Compound	Case	Method	Remark	Result
tetragonal Nb4O5(100)/orthorhombic Si2N2O(110) interface	-	r2SCAN+rVV10 with HSE06 band edges	this method failed a lab check: a barrier's change between two metals on one substrate	electron injection barrier 3.46 eV; hole injection barrier 3.19 eV
trigonal TiSe2(0001)/wurtz-stannite AgCd2GaS4(110) interface	-	r2SCAN+rVV10 with HSE06 band edges	this method failed a lab check: a barrier's change between two metals on one substrate	electron injection barrier 1.32 eV; hole injection barrier 0.91 eV
BaSi on Ge(111)	-	r2SCAN with HSE06 band edges	-	electron injection barrier 0.62 eV; hole injection barrier 0.04 eV
monolayer MoS2 on TiTe2	-	r2SCAN+rVV10 with HSE06 band edges	this method failed a lab check: a barrier's change between two contacts, against spectra	electron injection barrier 0.812 eV; hole injection barrier 1.266 eV
Im-3m Fe(110) on P-1 Ca2V2O7(101)	-	r2SCAN+rVV10 with HSE06 band edges	this method failed a lab check: a barrier's change between two metals on one substrate	electron injection barrier 0.78 eV; hole injection barrier 3.73 eV
tetragonal MoB(001)/tetragonal PbTiO3(100) interface	-	r2SCAN+rVV10 with HSE06 band edges	this method failed a lab check: a barrier's change between two metals on one substrate	electron injection barrier 0.39 eV; hole injection barrier 2.47 eV
AuSn on CdS(10-10)	-	r2SCAN with HSE06 band edges	this method failed its lab check	electron injection barrier 0.32 eV; hole injection barrier 1.84 eV
TiCo2Ga on ZnO(0001)	-	r2SCAN with HSE06 band edges	this method failed its lab check	electron injection barrier -0.20 eV; hole injection barrier 2.70 eV
monoclinic Hf2Te(100)/orthorhombic YCrO3(100) interface	-	r2SCAN+rVV10 with HSE06 band edges	this method failed a lab check: a barrier's change between two metals on one substrate	electron injection barrier 1.64 eV; hole injection barrier 2.79 eV
orthorhombic AuSn4(010)/cubic LaP(100) interface	-	r2SCAN+rVV10 with HSE06 band edges	this method failed a lab check: a barrier's change between two metals on one substrate	electron injection barrier -0.37 eV; hole injection barrier 0.45 eV
Bi2O3(010) covered by Au(111)	-	r2SCAN+rVV10 with HSE06 band edges	-	electron injection barrier 1.71 eV
HfGe on ZnTe(001)	-	r2SCAN with HSE06 band edges	this method failed its lab check	electron injection barrier 1.08 eV; hole injection barrier 0.88 eV
4H-SiC–La0.6Ga0.4O1.5 interface	-	r2SCAN with hybrid band edges	a learned potential made the glass; this method failed a lab check: barrier for electrons	conduction band offset (CBO, La0.6Ga0.4O1.5 minus 4H-SiC) 0.295 eV
ScPd2Ga on InAlP2(001)	-	r2SCAN with HSE06 band edges	this method failed its lab check	electron injection barrier 0.92 eV; hole injection barrier 1.32 eV
monoclinic NbAs2(20-1)/rhombohedral RbNdSe2(10-11) interface	-	r2SCAN+rVV10 with HSE06 band edges	this method failed a lab check: a barrier's change between two metals on one substrate; 4f levels left out	electron injection barrier 1.29 eV; hole injection barrier 1.22 eV
NbS on BeTe(110)	-	r2SCAN with HSE06 band edges	this method failed its lab check	electron injection barrier 1.91 eV; hole injection barrier 0.50 eV
GaPO4(01−12) covered by In(101)	-	r2SCAN+rVV10 with HSE06 band edges	-	electron injection barrier 1.86 eV
LaAlO3(10−14) covered by Pb(111)	-	r2SCAN+rVV10 with HSE06 band edges	-	electron injection barrier 1.42 eV
LaOBr(001) covered by Na(110)	-	r2SCAN+rVV10 with HSE06 band edges	-	electron injection barrier 0.39 eV
P63/mmc Ti2AlC(0001) on C2/m As2Te3(100)	-	r2SCAN+rVV10 with HSE06 band edges	this method failed a lab check: a barrier's change between two metals on one substrate	electron injection barrier 0.56 eV; hole injection barrier 0.10 eV
RhAs on Cd2SeTe(001)	-	r2SCAN with HSE06 band edges	this method failed its lab check	electron injection barrier 0.05 eV; hole injection barrier 1.05 eV
Ti2N on SiGe(001)	-	r2SCAN with HSE06 band edges	this method failed its lab check	electron injection barrier 0.65 eV; hole injection barrier 0.38 eV
hexagonal WN(0001)/rhombohedral YI3(0001) interface	-	r2SCAN+rVV10 with HSE06 band edges	this method failed a lab check: a barrier's change between two metals on one substrate	electron injection barrier 3.07 eV; hole injection barrier 0.31 eV
tetragonal Y2BiO2(101)/monoclinic Ta2O5(100) interface	-	r2SCAN+rVV10 with HSE06 band edges	this method failed a lab check: a barrier's change between two metals on one substrate	electron injection barrier 0.30 eV; hole injection barrier 4.39 eV
tetragonal zirconia-structured HfO2(001) covered by Ta(110)	-	r2SCAN+rVV10 with HSE06 band edges	-	electron injection barrier 1.63 eV
ThO2(110) covered by Sn(100)	-	r2SCAN+rVV10 with HSE06 band edges	-	electron injection barrier 2.62 eV
ScRu on α-Ga2O3(0001)	-	r2SCAN with HSE06 band edges	this method failed its lab check	electron injection barrier -0.19 eV; hole injection barrier 4.81 eV
orthorhombic HfSi(110)/monoclinic ScNbO4(110) interface	-	r2SCAN+rVV10 with HSE06 band edges	this method failed a lab check: a barrier's change between two metals on one substrate	electron injection barrier 0.60 eV; hole injection barrier 4.53 eV
orthorhombic Pd2B(010)/tetragonal ZnGeAs2(110) interface	-	r2SCAN+rVV10 with HSE06 band edges	this method failed a lab check: a barrier's change between two metals on one substrate	electron injection barrier 0.58 eV; hole injection barrier 0.44 eV
monolayer HfS2 on Ga(010)	-	r2SCAN+rVV10 with HSE06 band edges	this method failed a lab check: a barrier's change between two contacts, against spectra	electron injection barrier 0.32 eV; hole injection barrier 1.733 eV
Si→In substitution at the WSi2(110)/Si(111) junction interface	1.95 x 10^14 cm^-2	DFT (r2SCAN)	an idealized interface; this method failed its lab check	ΦBn 0.45 eV; barrier height for hole injection from the contact 0.33 eV
TiIr on Cd2SeTe(110)	-	r2SCAN with HSE06 band edges	this method failed its lab check	electron injection barrier -0.28 eV; hole injection barrier 1.37 eV